DFT results

formula & space group & system & method & remark & result \\
\hline
cyclo-CH$_{2}$CHCHCHCHCHCHCH adsorbed on Cu(111) & - & - & rev-vdW-DF2 & this method missed its lab check & formation energy (against CH4(g) and H2(g)) 8.68 eV \\
alpha-alumina & R$\bar{3}$c, No. 167 & nearest-neighbor Ge$_\text{Al}$–C$_\text{O}$ pair, charge -1, atom: Al with 1 C at 1.86 Å and 5 O at 1.88 to 2.06 Å, 1.9 Å from the defect & DFT-r2SCAN & - & Bader charge of Al (ground state) 2.47 e; change in the Bader charge of Al (from the perfect crystal) -0.05 e \\
the reaction Al(CH3CH(CH2)CH3)Cl2* → AlCl2* + CH3CH(CH2)CH3* on Al/Ir-terminated IrAl(110) & - & - & optB88-vdW//rev-vdW-DF2 & this method puts whole depositions too far uphill & reaction energy (each species adsorbed separately) -0.14 eV \\
midway position of the rigid shift by 1/6[11$\bar{2}$] across (111) in a random face-centred cubic Ag$_{0.75}$Zn$_{0.25}$ alloy & - & in the absence of segregation & RPBE on r2SCAN geometries & not checked against measurements & generalized stacking fault energy 66.3 mJ/m² \\
(Sc, Ta)-codoped t-ZrO$_{2}$ (P42/nmc) with dopants on 3.12% and 3.12% of cation sites, respectively & - & 0 GPa, Zr$_{30}$ScTaO$_{64}$ quasirandom supercell, single configuration & HSE06 on r2SCAN+rVV10 geometries & the same calculation in r2SCAN+rVV10 missed its lab check & energy relative to the polar Pca21 phase 33.9 meV per formula unit \\
diamond cubic Si & Fd-3m & Se on Si's site, net spin 0 μB at charge +2 and 1 μB at charge +1 & DFT-HSE06 & such values missed their lab check & emission width at 0 K (electron capture at charge +2) 0.08 eV; emission width at 0 K (hole capture at charge +1) 0.08 eV \\
electron-impact dissociative attachment of TaHCl gas forming TaCl and H⁻ & - & - & r2SCAN-D4//ωB97X-D3(BJ) & not checked against measurements; includes a large, rough spin-orbit shift; a ground state's spin is unsure & thermochemical threshold energy at 0 K 2.48 eV \\
a-In-Zn-O (cation ratio In:Zn = 1:3) & - & O atom (bonded to 4 Zn; 3.02 Å from the defect) at an O vacancy holding one H (charge -1; as H on metal; the missing O was bonded to 1 In and 3 Zn; nearest metals In at 1.4 Å, Zn at 1.8 Å, Zn at 2.1 Å, Zn at 2.7 Å and Zn at 3.3 Å) & HSE06 on r2SCAN geometries & such values missed their lab check; a learned potential made the glass; it may ionize in a larger cell; metals trap two of the electrons, and in HSE06 such forms are almost never as stable as charge +1 & quadrupole coupling C_Q of ¹⁷O -2.39 MHz \\